First-principles data

Task: estimate the HSE06 (relaxed in HSE06) result for F on O's site in amorphous InGaZnO4 (Fermi level at the conduction band minimum, against ½F2 and ½O2) (remark: a learned potential made the glass; not checked against measurements; some sites trap no further electrons).
Answer: standard deviation over sites of the formation energy (charge +1) 0.32 eV